r2SCAN gives a-B$_{22}$Fe$_{73}$Mo$_{5}$ (remark: a learned potential made the glass) a c$_{v}$ (harmonic, 500 K) of 0.488 J g⁻¹ K⁻¹ and a c$_{v}$ (harmonic, 600 K) of 0.497 J g⁻¹ K⁻¹. r2SCAN+rVV10 predicts that amorphous Ti86La14 oxide (remark: a learned potential made the glass) has a c$_{v}$ (harmonic, 500 K) of 0.708 J g⁻¹ K⁻¹ and a c$_{v}$ (harmonic, 600 K) of 0.734 J g⁻¹ K⁻¹. r2SCAN+rVV10 gives amorphous Ti68Nb32 oxide (remark: a learned potential made the glass) a c$_{v}$ (harmonic, 500 K) of 0.715 J g⁻¹ K⁻¹ and a c$_{v}$ (harmonic, 600 K) of 0.742 J g⁻¹ K⁻¹. r2SCAN+rVV10 predicts that glassy HfAlO$_{x}$N$_{y}$ (Hf:Al = 90:10, O:N = 50:50) (remark: a learned potential made the glass) has a c$_{v}$ (harmonic, 100 K) of 0.110 J g⁻¹ K⁻¹, a c$_{v}$ (harmonic, 150 K) of 0.160 J g⁻¹ K⁻¹, a c$_{v}$ (harmonic, 200 K) of 0.201 J g⁻¹ K⁻¹, a c$_{v}$ (harmonic, 250 K) of 0.232 J g⁻¹ K⁻¹, a c$_{v}$ (harmonic, 300 K) of 0.255 J g⁻¹ K⁻¹ and a c$_{v}$ (harmonic, 400 K) of 0.285 J g⁻¹ K⁻¹. r2SCAN+rVV10 predicts that glassy SiAlMgCaO$_{x}$N$_{y}$ (Si:Al:Mg:Ca = 61:15:13:11, O:N = 55:45) (remark: a learned potential made the glass) has a c$_{v}$ (harmonic, 100 K) of 0.234 J g⁻¹ K⁻¹, a c$_{v}$ (harmonic, 150 K) of 0.393 J g⁻¹ K⁻¹, a c$_{v}$ (harmonic, 200 K) of 0.530 J g⁻¹ K⁻¹, a c$_{v}$ (harmonic, 250 K) of 0.644 J g⁻¹ K⁻¹, a c$_{v}$ (harmonic, 300 K) of 0.738 J g⁻¹ K⁻¹ and a c$_{v}$ (harmonic, 400 K) of 0.875 J g⁻¹ K⁻¹. r2SCAN+rVV10 gives glassy B$_{0.5}$Si$_{0.29}$Zn$_{0.14}$P$_{0.07}$O$_{1.645}$ (remark: a learned potential made the glass) a c$_{v}$ (harmonic, 500 K) of 0.971 J g⁻¹ K⁻¹ and a c$_{v}$ (harmonic, 600 K) of 1.04 J g⁻¹ K⁻¹. r2SCAN+rVV10 predicts that glassy Ti$_{0.23}$Ta$_{0.22}$Te$_{0.55}$O$_{2.11}$ (remark: a learned potential made the glass) has a c$_{v}$ (harmonic, 100 K) of 0.172 J g⁻¹ K⁻¹, a c$_{v}$ (harmonic, 150 K) of 0.247 J g⁻¹ K⁻¹, a c$_{v}$ (harmonic, 200 K) of 0.305 J g⁻¹ K⁻¹, a c$_{v}$ (harmonic, 250 K) of 0.349 J g⁻¹ K⁻¹, a c$_{v}$ (harmonic, 300 K) of 0.381 J g⁻¹ K⁻¹ and a c$_{v}$ (harmonic, 400 K) of 0.423 J g⁻¹ K⁻¹. r2SCAN+rVV10 gives amorphous Al55Ca26Si19 oxide (remark: a learned potential made the glass) a c$_{v}$ (harmonic, 100 K) of 0.266 J g⁻¹ K⁻¹, a c$_{v}$ (harmonic, 150 K) of 0.429 J g⁻¹ K⁻¹, a c$_{v}$ (harmonic, 200 K) of 0.564 J g⁻¹ K⁻¹, a c$_{v}$ (harmonic, 250 K) of 0.672 J g⁻¹ K⁻¹, a c$_{v}$ (harmonic, 300 K) of 0.758 J g⁻¹ K⁻¹ and a c$_{v}$ (harmonic, 400 K) of 0.878 J g⁻¹ K⁻¹. r2SCAN+rVV10 gives glassy Zr$_{0.4}$Bi$_{0.34}$Te$_{0.26}$O$_{1.83}$ (remark: a learned potential made the glass) a c$_{v}$ (harmonic, 100 K) of 0.156 J g⁻¹ K⁻¹, a c$_{v}$ (harmonic, 150 K) of 0.220 J g⁻¹ K⁻¹, a c$_{v}$ (harmonic, 200 K) of 0.269 J g⁻¹ K⁻¹, a c$_{v}$ (harmonic, 250 K) of 0.304 J g⁻¹ K⁻¹, a c$_{v}$ (harmonic, 300 K) of 0.329 J g⁻¹ K⁻¹ and a c$_{v}$ (harmonic, 400 K) of 0.360 J g⁻¹ K⁻¹. r2SCAN+rVV10 predicts that amorphous Ge38Sb23Se39 (remark: a learned potential made the glass) has a c$_{v}$ (harmonic, 500 K) of 0.284 J g⁻¹ K⁻¹ and a c$_{v}$ (harmonic, 600 K) of 0.285 J g⁻¹ K⁻¹. r2SCAN predicts that a-B$_{16}$Cr$_{6}$Fe$_{73}$Si$_{5}$ (remark: a learned potential made the glass) has a c$_{v}$ (harmonic, 100 K) of 0.237 J g⁻¹ K⁻¹, a c$_{v}$ (harmonic, 150 K) of 0.338 J g⁻¹ K⁻¹, a c$_{v}$ (harmonic, 200 K) of 0.399 J g⁻¹ K⁻¹, a c$_{v}$ (harmonic, 250 K) of 0.436 J g⁻¹ K⁻¹, a c$_{v}$ (harmonic, 300 K) of 0.460 J g⁻¹ K⁻¹ and a c$_{v}$ (harmonic, 400 K) of 0.487 J g⁻¹ K⁻¹. r2SCAN+rVV10 gives glassy Sn$_{0.7}$Si$_{0.21}$Ga$_{0.09}$O$_{1.955}$ (remark: a learned potential made the glass) a c$_{v}$ (harmonic, 500 K) of 0.504 J g⁻¹ K⁻¹ and a c$_{v}$ (harmonic, 600 K) of 0.525 J g⁻¹ K⁻¹. r2SCAN+rVV10 predicts that glassy La$_{0.66}$Zr$_{0.34}$O$_{1.67}$ (remark: a learned potential made the glass) has a c$_{v}$ (harmonic, 100 K) of 0.175 J g⁻¹ K⁻¹, a c$_{v}$ (harmonic, 150 K) of 0.252 J g⁻¹ K⁻¹, a c$_{v}$ (harmonic, 200 K) of 0.306 J g⁻¹ K⁻¹, a c$_{v}$ (harmonic, 250 K) of 0.342 J g⁻¹ K⁻¹, a c$_{v}$ (harmonic, 300 K) of 0.367 J g⁻¹ K⁻¹ and a c$_{v}$ (harmonic, 400 K) of 0.397 J g⁻¹ K⁻¹. r2SCAN+rVV10 gives glassy Zr$_{0.32}$Si$_{0.17}$Te$_{0.51}$O$_{2}$ (remark: a learned potential made the glass) a c$_{v}$ (harmonic, 100 K) of 0.189 J g⁻¹ K⁻¹, a c$_{v}$ (harmonic, 150 K) of 0.274 J g⁻¹ K⁻¹, a c$_{v}$ (harmonic, 200 K) of 0.338 J g⁻¹ K⁻¹, a c$_{v}$ (harmonic, 250 K) of 0.387 J g⁻¹ K⁻¹, a c$_{v}$ (harmonic, 300 K) of 0.424 J g⁻¹ K⁻¹ and a c$_{v}$ (harmonic, 400 K) of 0.473 J g⁻¹ K⁻¹. r2SCAN gives a-Cu$_{34}$Fe$_{21}$P$_{22}$Zr$_{23}$ (remark: a learned potential made the glass) a c$_{v}$ (harmonic, 100 K) of 0.235 J g⁻¹ K⁻¹, a c$_{v}$ (harmonic, 150 K) of 0.305 J g⁻¹ K⁻¹, a c$_{v}$ (harmonic, 200 K) of 0.342 J g⁻¹ K⁻¹, a c$_{v}$ (harmonic, 250 K) of 0.363 J g⁻¹ K⁻¹, a c$_{v}$ (harmonic, 300 K) of 0.376 J g⁻¹ K⁻¹ and a c$_{v}$ (harmonic, 400 K) of 0.389 J g⁻¹ K⁻¹. r2SCAN+rVV10 predicts that glassy Al$_{0.73}$Zr$_{0.27}$O$_{1.635}$ (remark: a learned potential made the glass) has a c$_{v}$ (harmonic, 100 K) of 0.194 J g⁻¹ K⁻¹, a c$_{v}$ (harmonic, 150 K) of 0.335 J g⁻¹ K⁻¹, a c$_{v}$ (harmonic, 200 K) of 0.457 J g⁻¹ K⁻¹, a c$_{v}$ (harmonic, 250 K) of 0.555 J g⁻¹ K⁻¹, a c$_{v}$ (harmonic, 300 K) of 0.630 J g⁻¹ K⁻¹ and a c$_{v}$ (harmonic, 400 K) of 0.733 J g⁻¹ K⁻¹. r2SCAN+rVV10 gives amorphous Zn48Ge30Ga12W10 oxide (remark: a learned potential made the glass) a c$_{v}$ (harmonic, 100 K) of 0.211 J g⁻¹ K⁻¹, a c$_{v}$ (harmonic, 150 K) of 0.300 J g⁻¹ K⁻¹, a c$_{v}$ (harmonic, 200 K) of 0.367 J g⁻¹ K⁻¹, a c$_{v}$ (harmonic, 250 K) of 0.417 J g⁻¹ K⁻¹, a c$_{v}$ (harmonic, 300 K) of 0.456 J g⁻¹ K⁻¹ and a c$_{v}$ (harmonic, 400 K) of 0.508 J g⁻¹ K⁻¹. r2SCAN+rVV10 predicts that glassy Al$_{0.58}$Si$_{0.42}$O$_{1.71}$ (remark: a learned potential made the glass) has a c$_{v}$ (harmonic, 500 K) of 0.996 J g⁻¹ K⁻¹ and a c$_{v}$ (harmonic, 600 K) of 1.06 J g⁻¹ K⁻¹. r2SCAN+rVV10 gives glassy SiAlHfO$_{x}$N$_{y}$ (Si:Al:Hf = 40:31:29, O:N = 61:39) (remark: a learned potential made the glass) a c$_{v}$ (harmonic, 500 K) of 0.551 J g⁻¹ K⁻¹ and a c$_{v}$ (harmonic, 600 K) of 0.581 J g⁻¹ K⁻¹. r2SCAN+rVV10 gives glassy HfLuSiO$_{x}$N$_{y}$ (Hf:Lu:Si = 85:9:6, O:N = 50:50) (remark: a learned potential made the glass) a c$_{v}$ (harmonic, 100 K) of 0.110 J g⁻¹ K⁻¹, a c$_{v}$ (harmonic, 150 K) of 0.159 J g⁻¹ K⁻¹, a c$_{v}$ (harmonic, 200 K) of 0.197 J g⁻¹ K⁻¹, a c$_{v}$ (harmonic, 250 K) of 0.227 J g⁻¹ K⁻¹, a c$_{v}$ (harmonic, 300 K) of 0.249 J g⁻¹ K⁻¹ and a c$_{v}$ (harmonic, 400 K) of 0.278 J g⁻¹ K⁻¹. r2SCAN+rVV10 predicts that amorphous Hf62Al27Zr11 oxide (remark: a learned potential made the glass) has a c$_{v}$ (harmonic, 100 K) of 0.127 J g⁻¹ K⁻¹, a c$_{v}$ (harmonic, 150 K) of 0.196 J g⁻¹ K⁻¹, a c$_{v}$ (harmonic, 200 K) of 0.253 J g⁻¹ K⁻¹, a c$_{v}$ (harmonic, 250 K) of 0.297 J g⁻¹ K⁻¹, a c$_{v}$ (harmonic, 300 K) of 0.330 J g⁻¹ K⁻¹ and a c$_{v}$ (harmonic, 400 K) of 0.373 J g⁻¹ K⁻¹. r2SCAN+rVV10 gives glassy Si$_{0.78}$Zr$_{0.22}$O$_{2}$ (remark: a learned potential made the glass) a c$_{v}$ (harmonic, 100 K) of 0.235 J g⁻¹ K⁻¹, a c$_{v}$ (harmonic, 150 K) of 0.364 J g⁻¹ K⁻¹, a c$_{v}$ (harmonic, 200 K) of 0.471 J g⁻¹ K⁻¹, a c$_{v}$ (harmonic, 250 K) of 0.559 J g⁻¹ K⁻¹, a c$_{v}$ (harmonic, 300 K) of 0.632 J g⁻¹ K⁻¹ and a c$_{v}$ (harmonic, 400 K) of 0.741 J g⁻¹ K⁻¹. r2SCAN+rVV10 gives glassy Ti$_{0.88}$Hf$_{0.12}$O$_{2}$ (remark: a learned potential made the glass) a c$_{v}$ (harmonic, 100 K) of 0.204 J g⁻¹ K⁻¹, a c$_{v}$ (harmonic, 150 K) of 0.333 J g⁻¹ K⁻¹, a c$_{v}$ (harmonic, 200 K) of 0.435 J g⁻¹ K⁻¹, a c$_{v}$ (harmonic, 250 K) of 0.513 J g⁻¹ K⁻¹, a c$_{v}$ (harmonic, 300 K) of 0.570 J g⁻¹ K⁻¹ and a c$_{v}$ (harmonic, 400 K) of 0.644 J g⁻¹ K⁻¹. r2SCAN+rVV10 predicts that glassy Si$_{0.52}$Al$_{0.2}$Na$_{0.16}$B$_{0.12}$O$_{1.6}$ (remark: a learned potential made the glass) has a c$_{v}$ (harmonic, 100 K) of 0.308 J g⁻¹ K⁻¹, a c$_{v}$ (harmonic, 150 K) of 0.463 J g⁻¹ K⁻¹, a c$_{v}$ (harmonic, 200 K) of 0.592 J g⁻¹ K⁻¹, a c$_{v}$ (harmonic, 250 K) of 0.699 J g⁻¹ K⁻¹, a c$_{v}$ (harmonic, 300 K) of 0.789 J g⁻¹ K⁻¹ and a c$_{v}$ (harmonic, 400 K) of 0.925 J g⁻¹ K⁻¹.